| compound | symmetry | system | functional | remark | substitutional energy [eV] |
|---|---|---|---|---|---|
| monoclinic Hf4O | C2/c, #15 | W atom occupying a Hf lattice site (14-fold site), 1 out of 24 | r2SCAN+SOC | doubtful: it includes the strain energy of another functional's geometry | 2.09 |